First-principles data

crystal  symmetry  theory  volume per atom [Å3/atom]
Ta2NbVO10  No. 6  DFT-PBE  13.8